GaN, interstitial W atom, charge +3, spin 1/2, about Cs symmetry, nucleus: Ga with 4 N at 1.86 to 2.12 Å and 1 Ga at 2.48 Å, 3.29 Å from the atom with the most spin, mean of 2 alike; r2SCAN on HSE06 geometries (remark: the isotropic part lacks core polarization; in a test radical the isotropic part was over 25% off the all-electron value); gallium-69 contact hyperfine constant: 93.7 MHz; ⁶⁹Ga anisotropic hyperfine parameter b (A∥ = a + 2b): 3.77 MHz
beta-Ga₂O₃ [C2/m], Cu-on-Ga substitution, charge +1, spin 3/2, on the Ga site with 6 O at a mean 2.00 Å, about Cs symmetry, nucleus: Ga with 4 O at 1.82 to 1.89 Å, 3.4 Å from the atom with the most spin, mean of 2 alike; r2SCAN on HSE06 geometries (remark: the isotropic part lacks core polarization; in a test radical the isotropic part was over 25% off the all-electron value); gallium-69 contact hyperfine constant: -17.6 MHz; ⁶⁹Ga anisotropic hyperfine parameter b (A∥ = a + 2b): 0.65 MHz